Computed values

Compound; Case; Method; Remark; Result
amorphous indium-zinc oxide (1:1 In:Zn); "O atom (bonded to 4 In; 2.91 Å from the defect) at an O vacancy holding one H (charge +1; as H on metal; the missing O was bonded to 2 In and 2 Zn; nearest metals Zn at 1.9 Å, In at 2.1 Å, Zn at 2.6 Å, In at 3.0 Å and In at 3.6 Å)"; r²SCAN; "such values missed their lab check; a learned potential made the glass"; "¹⁷O QCC (C_Q) -1.75 MHz; EFG tensor asymmetry 0.40"
F-terminated Si(100)-(2×1) (one F per dimer atom); "etch step (*Si)SiF3 + Br2(g) → *SiBr + SiBrF3(g) (Br2 breaking the last Si-Si back bond; once the site has reacted with 2 F2), 1.18 nm² slab model"; HSE06-D3(BJ)//r2SCAN+rVV10; not checked against measurements; energy of adsorption before reaction (negative = favourable) -0.27 eV